Simulation summary

r2SCAN predicts that the (11-20) twin boundary in WC-type WC has a minimum C–C separation of 2.44 Å, a closest C-W approach of 2.09 Å and a minimum W–W separation of 2.84 Å.
r2SCAN gives the Σ3 (110) twist grain boundary in diamond-cubic C a shortest C–C interatomic distance of 1.44 Å.